Simulation summary

crystal & symmetry & method & result \\
\hline
Cs$_{2}$K$_{2}$ZnBi$_{2}$ & R-3m, rhombohedral & LDA & directionally averaged hole effective mass (harmonic mean) 1.129 m₀; isotropic shear modulus μ (Hill approximation) 6.42 GPa; aggregate Young's modulus Y (VRH) 16.81 GPa; elastic constant C$_{11}$ 25.99 GPa; elastic constant C$_{12}$ 11.36 GPa \\
LiTa$_{3}$O$_{8}$ & Cm, monoclinic & r2SCAN+D3(BJ)-ATM & conduction-band effective mass 2.36 m₀ \\